## Ca2RuAg3O6 in C2/m
PBEsol+DMFT results
largest screened d-shell local moment in the paramagnetic phase: 2.424 μB
highest instantaneous on-site magnetic moment of the d electrons: 2.726 μB